SrPbTi₂O₆ (space group I4mm) by PBE0 => calculated lowest direct bandgap 4.345 eV